First-principles data

(20-1)-oriented Ge2NiZr2 surface [C2/m, No. 12], spin polarization neglected / r2SCAN / work function: 3.3 eV
LaNi2Si [R-3m, No. 166] / r2SCAN / compression modulus: 109 GPa
FeCo4Ga [C2/m] / r2SCAN / width of the photon-energy range with indefinite permittivity: 0.00 eV / metric chroma (C*): 5 / L* colour parameter: 78.9 / CIELAB a*: 3 / b* value: 4 / minimum plasma energy over polarizations: 5.79 eV
AgK2Sb [Cmcm, No. 63] / HSE06 / calculated bandgap energy: 1.7 eV
Ge3Se2Te [P3m1, No. 156] / r2SCAN / calculated EP at the smallest direct gap: 1.79 eV
Fe5Co24 [I-43m], (211) surface / r2SCAN / specific surface energy: 2.6 J/m²
La4Ga6O15 [Ima2] / r2SCAN / hydrostatic piezoelectric charge coefficient: 1.0 pC/N / minimum principal converse piezoelectric coefficient d with the field along the polar axis: -0.5 pC/N / largest shear component of the piezoelectric tensor dij: 25.8 pC/N / highest piezoelectric coupling k² for thickness-shear vibration: 9.29 %
Al4HfMg [F-43m, No. 216] / Meep, on r2SCAN / wire-grid extinction ratio (ER) at λ = 365 nm: 38.0 dB / WGP transmittance at 365 nm: 70 %
chalcopyrite AgGaS2, temperature: 300 / Boltzmann equation in the hybrid HSE06 / orientationally averaged κph at T = 300 K from the BTE with HSE06 force constants: 1.49 W m⁻¹ K⁻¹ / lattice contribution to the thermal conductivity at 300 K, minimized over direction (Boltzmann equation, HSE06 hybrid functional): 1.37 W m⁻¹ K⁻¹ / κL anisotropy (max/min) at 300 K from the HSE06 phonon BTE: 1.12 / average phonon linewidth as a percentage of frequency at 300 K from a BTE calculation at the HSE06 level: 3.50 % / κC/(κP + κC) at 300 K (phonon BTE, HSE06): 8.00 % [measured: thermal conductivity 1.4 W/(m K) (chalcopyrite)]
InAlN2 [Pna21] / r2SCAN / ΔEf: -0.9 eV atom⁻¹
3R-CuInO2 / HSE06 with independent particles / independent-particle optical dielectric constant from the HSE06 band structure: 4.08 / HSE06 absorption coefficient at 193 nm: 57.38 per μm
(110)-oriented BeCd3Se4 surface [I-42m, No. 121] / r2SCAN / specific surface energy: 0.4 J/m²
Cu2Sb2Sr [P4/nmm, No. 129] / r2SCAN, from the optical spectrum / Drude plasma energy ħω_p: 4.70 eV
(111)-oriented L12 IrMn3 surface / r2SCAN / work function: 4.7 eV
LiS3Th2 [P-3m1, No. 164] / r2SCAN / calculated density: 7.01 g/cm³ / energy above the lowest-energy combination of other phases: 13 meV per atom / E_coh: 5.69 eV atom⁻¹ / N(EF): 0.27 per eV per atom
delafossite CoCuO2 / r2SCAN / shear modulus: 78 GPa / Young's modulus (Y): 207 GPa
Ca2CoO9S3 [P-1, No. 2] / r2SCAN+U / compression modulus: 50 GPa
(21-30)-oriented Au4SrZn6 surface [P-6m2, No. 187] / r2SCAN / specific surface energy: 0.9 J/m²
BiSbSnZn [R3m, No. 160] / r2SCAN+rVV10 / calculated bandgap energy: 0.0 eV
AsGa4Sb3 [I-42m, No. 121] / r2SCAN+rVV10 / compression modulus: 60 GPa
CsAu4Bi4 [P42/nmc] / Meep, on r2SCAN / wire-grid extinction ratio (ER) at λ = 248 nm: 18.1 dB / WGP transmittance at 248 nm: 43 %
Ca2P2Zn [Cmc2_1, No. 36] / r2SCAN+rVV10 / shear modulus: 39 GPa / Young's modulus (Y): 96 GPa
Ga2AlN3 [Cmc21], temperature: 300, grain: 20 / r2SCAN / lattice thermal conductivity along the most conductive direction at 300 K (BTE, r2SCAN): 123.78 W m⁻¹ K⁻¹ / Tr(κL)/3 of the isotopically pure material at 300 K (BTE, r2SCAN functional): 125.77 W m⁻¹ K⁻¹ / four-phonon contribution to the total scattering rate of heat-carrying phonons at 300 K (BTE, r2SCAN): 2.5 % / κ-weighted median phonon MFP (r2SCAN, BTE, 300 K): 654.9 nm / κL along a at 300 K (BTE, r2SCAN): 111.88 W m⁻¹ K⁻¹ / κL along b at 300 K (r2SCAN, phonon BTE): 120.48 W m⁻¹ K⁻¹
sphalerite (SZn) / DD-r2SCANH with spin-orbit coupling / DD-r2SCANH minimum direct gap minus fundamental gap: 0.00 eV